Task: estimate the TPSS result for ordered Mg0.5Hg0.5S (No. 31) (constrained to the MgHgSe2 lattice).
Answer: calculated bandgap 1.37 eV

Q: What does DFT-LDA give for RuRhInSn (No. 216)?
A: The calculated bandgap is 0.00 eV.

Q: What does DD-PBE0 give for rock-salt MgSe (Fm-3m)?
A: The calculated bandgap is 2.69 eV.
In the lab, MgSe (zinc blende, F-43m) shows a band gap of 4.05 eV (300 K).

Q: What does HSE06 hybrid DFT give for CuAl3As2Te2 (No. 115)?
A: The calculated bandgap is 1.62 eV.

Task: estimate the HSE06 hybrid DFT result for LaCu2BiO2Se2 (No. 99) ((100) in-plane biaxial strain of +1.5%).
Answer: calculated bandgap 0.87 eV

Q: What does MGGAC give for SrIn2O4 (Pnma) (+2.4% uniaxial strain along [001])?
A: The calculated bandgap is 2.92 eV.
In the lab, unstrained SrIn2O4 (tunnel structure, Pnma) shows a band gap of 3.6 eV.

Q: What does HSE06 hybrid DFT give for chalcopyrite AgInS2 (I-42d)?
A: The calculated bandgap is 1.49 eV.
When it is measured, the band gap is 1.9 eV (chalcopyrite, 298 K, low-temperature form).

Task: estimate the B3LYP result for SnGe2SiO8 (No. 12).
Answer: calculated bandgap 3.93 eV

Q: What does B3PW91 give for CuSiPS (No. 160)?
A: The calculated bandgap is 1.40 eV.

Q: What does HSE06 hybrid DFT give for ordered Mo0.75W0.25N2 (No. 187)?
A: The calculated bandgap is 1.36 eV.

Task: estimate the HSE06 hybrid DFT result for CaZn3SeTe3 (No. 160) (+1.6% (0001) biaxial strain, out-of-plane dimension fixed).
Answer: calculated bandgap 2.12 eV

Q: What does GW (G0W0 from HSE06) give for KAuGe2 (No. 123)?
A: The calculated bandgap is 1.47 eV.

Task: estimate the MS-B86bl result for Na2ScSbTe4 (P2/m).
Answer: calculated bandgap 1.05 eV

Q: What does HSE06 hybrid DFT give for ordered Ge0.6Si0.4 (No. 166) ((0001) in-plane biaxial strain of +4.5%)?
A: The calculated bandgap is 0.30 eV.
Measurements on Ge0.6Si0.4 (alloy, amorphous) find an optical gap of 1.41 eV (film, hydrogenated alloy).

Task: estimate the GW (G0W0 from r²SCAN) result for AlSiP (No. 156) (-4.5% axial strain in the [0001] direction).
Answer: calculated bandgap 1.44 eV

Q: What does TM give for Cd2HgBe2Se5 (No. 160) (constrained to the Cd2HgBe2S5 lattice)?
A: The calculated bandgap is 0.77 eV.

Task: estimate the GW (G0W0 from PBE) result for N3Cl (No. 36) (pressurized to 2 GPa).
Answer: calculated bandgap 5.30 eV

Q: What does HISS give for ZnPb4SSe4 (No. 44)?
A: The calculated bandgap is 0.98 eV.

Task: estimate the HSE06 hybrid DFT result for Rb3AuI2 (No. 71).
Answer: calculated bandgap 3.88 eV

Task: estimate the HSE06 hybrid DFT result for PtNiGe2Si2 (No. 166) (+2.4% axial strain in the [0001] direction).
Answer: calculated bandgap 0.00 eV

Task: estimate the HSE06 hybrid DFT result for Hg2SeS (Cmmm).
Answer: calculated bandgap 0.21 eV

Q: What does GGA-PBEsol give for 15R-SiC (pressurized to 10 GPa)?
A: The calculated bandgap is 1.84 eV.
In experiments on SiC (15R, R3m) at ambient pressure, the band gap is 3.0 eV (indirect).

Q: What does HSE06 hybrid DFT give for Co2TiSi2 (No. 139) (constrained to the Co2HfSi2 lattice)?
A: The calculated bandgap is 0.00 eV.

Task: estimate the r2SCAN meta-GGA result for HfO2 (No. 137) ((100) in-plane biaxial strain of +1.2%).
Answer: calculated bandgap 5.22 eV
In experiments on unstrained HfO2 (phase not stated), the band gap is 5.8 eV (approximate).